Computed values

When the gas-phase reaction WOCl4 → WCl4 + O is calculated with optB88-vdW//PBE0-D3(BJ) (remark: not checked against measurements), the reaction enthalpy at 298 K is 653.1 kJ mol⁻¹.
When MoO2Cl2 adsorbed on a full inhibitor layer of 3-hexyne (bound by hexyne + H* → C6H11*; 2.7 per nm²) on amorphous TiO2 with 4.1 OH/nm² (1.46 nm² periodic slab model) is calculated with r2SCAN+rVV10 (remark: one patch of a glass that a learned potential made), the d(Cl_ads–Ti_surf), shortest is 2.82 Å, the minimum interatomic distance between Mo of the adsorbed molecule and C of the inhibitor layer is 2.34 Å, the z-position of the precursor Mo relative to the top heavy atom of the undisturbed layer is -0.6 Å and the sum of the Bader net atomic charges over the adsorbed molecule is -0.37 e.
We ran CCSD(T)//ωB97M-V on the gas-phase reaction CH3CH(CH3)NCCH2 → CH3CHCH2 + CH2CNH (remark: the same calculation in ωB97M-V missed its lab check on main-group barriers) and found that its ΔH‡ at 298 K for one step is 273.0 kJ mol⁻¹.
We ran ωB97M-V//ωB97X-D3(BJ) on the W(CF3)Cl4 + Cl⁺ + 2e⁻ channel in the electron ionization of gas-phase W(CF3)Cl5 (remark: not checked against measurements) and found that its thermochemical threshold E_th(0 K) is 15.00 eV.